DFT results

| formula | case | functional | remark | result |
|---|---|---|---|---|
| clean tungsten (110) surface | tetrakis(ethylmethylamido)hafnium adsorbed on a full inhibitor layer of trimethoxy(propyl)silane (bound by Si(nPr)(OMe)3 → SiC5H13O2* + CH2O* + ½ H2; 2.0 per nm²), 1.48 nm² supercell | r2SCAN+rVV10 | - | shortest H···H distance between the molecule and an inhibitor 2.11 Å; precursor Hf height above the top non-hydrogen atom of the undisturbed layer 1.5 Å; sum of the Bader net atomic charges over the adsorbed molecule 0.01 e |
| methylated a-SiO2 (SiOCH model) with 2.8 Si-CH3 and 1.4 OH per nm² | bis(ethylcyclopentadienyl)ruthenium adsorbed on a full inhibitor layer of (dimethylamino)dimethyl(octyl)silane (bound by SiMe2(nOct)(NMe2) + H* → SiC10H23* + C2H7N; 0.7 per nm²), 1.45 nm² supercell | r2SCAN+rVV10 | one patch of a glass that a learned potential made; the slab may have a lower form | shortest H···H distance between the molecule and an inhibitor 2.16 Å; precursor Ru height above the top non-hydrogen atom of the undisturbed layer 1.8 Å; sum of the Bader net atomic charges over the adsorbed molecule 0.02 e |
| bare Ru(0001) | bis(ethylcyclopentadienyl)ruthenium adsorbed on a full inhibitor layer of 2,2,6,6-tetramethyl-3,5-heptanedione (enol) (bound by Hthd → C11H19O2* + ½ H2; 1.9 per nm²), 1.57 nm² cell | r2SCAN+rVV10 | - | shortest H···H distance between the molecule and an inhibitor 2.22 Å; precursor Ru height above the top non-hydrogen atom of the undisturbed layer 3.1 Å; sum of the Bader net atomic charges over the adsorbed molecule 0.00 e |
| bare Cu(111) | (cyclopentadienyl)tris(dimethylamido)hafnium adsorbed on a full inhibitor layer of hexanethiol (bound by HexSH → C6H13S* + ½ H2; 6.1 per nm²), 1.48 nm² cell | r2SCAN+rVV10 | - | shortest H···H distance between the molecule and an inhibitor 2.23 Å; precursor Hf height above the top non-hydrogen atom of the undisturbed layer 4.3 Å; sum of the Bader net atomic charges over the adsorbed molecule 0.01 e |
| clean TiN(100) | bis(tert-butylimido)bis(dimethylamido)molybdenum adsorbed on a full inhibitor layer of acetylacetone (enol) (bound by Hacac → C5H7O2* + ½ H2; 3.4 per nm²), 1.78 nm² supercell | r2SCAN+rVV10 | its electronic state is in doubt | shortest H···H distance between the molecule and an inhibitor 2.22 Å; precursor Mo height above the top non-hydrogen atom of the undisturbed layer 4.0 Å; sum of the Bader net atomic charges over the adsorbed molecule 0.01 e |